Computed values

* stannite Cu$_{2}$ZnGeSe$_{4}$: B3PW91 calculated E$_{g}$ 1.11 eV [lab value: Cu2ZnGeSe4 (phase not stated): band gap 1.63 eV (direct)]